Simulation summary

r2SCAN+U run on TiVO₄ (Amm2, no. 38) (remark: the magnetic order is undecided) finished: largest atomic moment = 0.79 μB, magnetisation = 0.19 T, lead of parallel spins over the best other order = 1 meV per magnetic atom
r²SCAN run on CoNi2 (P-3m1), (01-11) surface finished: surface energy = 2.2 J/m²
r2SCAN+U run on Mg₅CoFe₁₂O₂₄ (Imm2, no. 44) finished: density = 4.50 g/cm³, energy above competing phases = 38 meV/atom
r2SCAN+rVV10 run on YCuNiS₄ (P2₁/m, no. 11) finished: calculated band gap = 0.0 eV
the filling of voids (a learned potential's choice of filling) run on cubic cobalt diselenide, element: H finished: H atoms taken up per formula unit = 1
r²SCAN run on Ga2HfO5 (P63/mmc) finished: volume = 12 Å³ per atom
HSE06 run on YbFO (R3c, no. 161) finished: mean altermagnetic splitting in HSE06 = 0.041 eV
r²SCAN run on Sr₂LaScO₅ (C2/m, no. 12) finished: density = 5.19 g/cm³, energy above competing phases = 64 meV/atom, cohesive energy = 6.25 eV/atom
r2SCAN+U run on Cu₃Re₂O₁₀ (R-3m, no. 166) finished: formation energy = -1.3 eV per atom
r²SCAN run on (100) titanium(IV) oxide surface (C2/c, no. 15) finished: surface energy = 0.9 J/m²; vs observed: TiO2 (rutile, P42/mnm): mean surface energy = 2.2 J/m² (anhydrous surface)
r2SCAN+D4 run on Bi₂Se₅ (Pmmn, no. 59) finished: magnetic moment = 0.0 μB per atom
r2SCAN+rVV10 run on tetraboron silicide (Cmc2₁, no. 36) finished: magnetic moment = 0.0 μB per atom
r²SCAN run on Co₂NiCu₅ (R-3m, no. 166) (remark: the magnetic order is undecided) finished: largest atomic moment = 1.96 μB, magnetisation = 0.56 T, size of the spin polarisation at Fermi level = 46 %, lead of parallel spins over the best other order = 3 meV per magnetic atom
r2SCAN+rVV10 run on Mg₂P₂O₆·10H₂O (Cm, no. 8) finished: bulk modulus = 38 GPa
r²SCAN run on dithorium triselenide (P4₂/nmc, no. 137) finished: magnetic moment = 0.0 μB per atom
r²SCAN run on (10-17) Ta₂Mn₃Al surface (R-3m, no. 166) finished: work function = 4.1 eV
r²SCAN run on B2S (P-3m1), (11-20) surface finished: surface energy = 0.0 J/m²
r²SCAN run on Sc2Mn3Ni (R-3m), (20-25) surface finished: surface energy = 1.8 J/m²
r2SCAN+rVV10 run on BiIrO3 (Fd-3m) finished: formation energy = -1.0 eV per atom
r2SCAN+U+rVV10 run on CuFeSc₂O₅ (P-6m2, no. 187) finished: magnetic moment = 0.0 μB per atom
r²SCAN run on Gd2CrNiSi4 (Pmmn) finished: shear modulus = 72 GPa, Young's modulus = 178 GPa
r2SCAN+U run on ScVO₃ (P6₃mc, no. 186) finished: density = 4.22 g/cm³, energy above competing phases = 108 meV/atom
r²SCAN run on PbMg₂O₄ (Imma, no. 74) finished: formation energy = -2.1 eV per atom
r²SCAN run on NiIn₄C₂ (P-3, no. 147) finished: formation energy = -0.1 eV per atom
r2SCANh run on dithulium trisulfide (P6₃/mcm, no. 193) (remark: 4f moments left out) finished: magnetic moment = 0.0 μB per atom
r²SCAN run on Al2Ge (Cmcm) finished: volume = 19 Å³ per atom
r2SCAN+U run on AlVO₂(BO₃) (P-1, no. 2) finished: volume = 9 Å³ per atom
r²SCAN run on HfMoRu (P4mm, no. 99) finished: formation energy = -0.5 eV per atom
r²SCAN run on K₃Mg₂Mn₄Zn₆P₉ (Cm, no. 8) finished: density = 3.56 g/cm³, cohesive energy = 2.96 eV/atom
r²SCAN run on ScPt (Cmcm, no. 63) finished: shear modulus = 34.1 GPa, Young's modulus = 94 GPa
r2SCAN+U run on Mg₆Ni₃Fe₂O₁₂ (C2/m, no. 12) finished: calculated band gap = 2.3 eV
PBEsol+DMFT at 600 K with a fixed double counting, paramagnetic run on HfTi₂ (P6/mmm, no. 191), double counting: fixed, bands: pbesol, kelvin: 600 finished: paramagnet's gap by DMFT = 0.0 eV, mass enhancement by DMFT = 1.19, electronic heat capacity coefficient γ by DMFT, per formula unit = 7.5 mJ/(mol K²), paramagnet's largest lasting local moment along one axis by DMFT = 0.15 μB, largest instantaneous local moment along one axis by DMFT = 1.67 μB